| Compound | Space group | System | Theory | Residual resistivity ρ0 [μΩ·cm] | Ratio of residual resistivity ρ0 to defect content [μΩ cm per % of sites] |
|---|---|---|---|---|---|
| cubic TiN | Fm-3m | random substitution of titanium by copper, Ti-site fraction 24%, overall site fraction 12.0/100, no phonons, direction-averaged | LDA + Kubo-Greenwood on PBEsol geometries | 236 | 20 |
| cubic Al | Fm-3m | random substitution of aluminum by germanium, concentration of 5.8 per 100 host sites, no thermal vibrations, isotropic average | LDA + Kubo-Greenwood on PBEsol geometries | 3.7 | 0.64 |